Simulation summary

CdMnSSe (Cm, monoclinic), (001)-plane biaxial strain: -1% | DFT (PBEsol) | volume 24 Å3/atom
MnFeCo (I4mm, tetragonal), uniaxially strained by -1% along [100] | DFT (PBE) | DOS near E<sub>F</sub> (about ±0.2 eV) 1.165 states/eV per atom | mean carrier speed at the Fermi energy 2.788 10⁵ m/s | spin polarization near E<sub>F</sub> 36.00 % | maximum local spin moment 2.357 μB
LuScSi2O7 (C2), +3.6% biaxial strain in the (100) plane, other dimensions held | DFT (PBE) | electron effective mass 2.70 mₑ
ZrSnSe<sub>4</sub>, 2D sheet, +1% uniaxial strain along the shortest lattice vector, other dimensions fixed | DFT (PBEsol) | DOS near E<sub>F</sub> (about ±0.2 eV) 0.206 states/eV per atom | energy difference ΔE with respect to the unstrained lattice 0.622 meV atom⁻¹ | uniaxial membrane stress (negative in compression) 0.521 N/m
Lu<sub>2</sub>Pb<sub>2</sub>O<sub>7</sub> (C2/m, monoclinic) | SevenNet-l3i5 (machine-learned potential) | frequency of the lowest Γ-point optical mode (negative values denote imaginary frequencies) -122.6 1/cm
LiAgF3 (R3c) | DFT (PBEsol) (remark: doubtful: it includes the strain energy of another functional's geometry) | heat of formation -1.8 eV/atom
Ca<sub>2</sub>TiNbO<sub>6</sub> (P4/mmm, tetragonal), same cell size and shape as Pb<sub>2</sub>TiNbO<sub>6</sub> | DFT (PBEsol) | mean distance to the closest neighbouring atom 2.121 angstrom | average Ca-site bond length (12 nearest neighbors) 2.822 angstrom
GaBNAs (P3m1, trigonal) | DFT (r2SCAN) | calculated electronic band gap 0.0 eV
Zr<sub>3</sub>Mo<sub>3</sub>GaSn (R3, rhombohedral), P = 9 GPa | SevenNet-l3i5 (machine-learned potential) | volume 18 Å3/atom
HfZr<sub>3</sub>S<sub>8</sub> (P4/mmm, tetragonal), P = 5 GPa | DFT (PBEsol) | volume 19 Å3/atom
pyrochlore Y<sub>2</sub>Hf<sub>2</sub>O<sub>7</sub> (Fd-3m, cubic), uniaxially strained by -1% along [001] | DFT (PBE) | energy difference ΔE with respect to the unstrained lattice 1.132 meV atom⁻¹ | uniaxial stress σ (positive in tension) -2.609 GPa
Cs<sub>2</sub>Pb<sub>2</sub>Cl<sub>3</sub>IBr<sub>2</sub> (Pmm2, orthorhombic), (001) in-plane biaxial strain of +2%, no out-of-plane cell relaxation | DFT (PBE) | hole effective mass m<sub>h</sub>* harmonically averaged over directions 0.183 mₑ
NbWSi<sub>4</sub> (Amm2, orthorhombic) | PBE+rVV10L (remark: doubtful: it includes the strain energy of another functional's geometry) | heat of formation -0.2 eV/atom
Cd<sub>2</sub>HgTe<sub>3</sub> (C222, orthorhombic) | Stillinger-Weber (force field) | volume 34 Å3/atom
Ga2TeSe (P63mc), +3% biaxial strain in the (0001) plane, other dimensions held | PBE+D3(BJ) | mean distance to the closest neighbouring atom 2.539 angstrom | minimum distance from Se to its nearest neighbors 2.567 angstrom | first-shell Se bond distance (max.) 2.567 angstrom
Pb<sub>2</sub>SSe (P4/nmm, tetragonal) | rVV10 | lattice constant a 4.339 angstrom | c lattice constant 12.29 angstrom | volumetric mass density 7.538 g/cc | mean distance to the closest neighbouring atom 3.020 angstrom | minimum distance from S to its nearest neighbors 2.989 angstrom | first-shell S bond distance (max.) 3.068 angstrom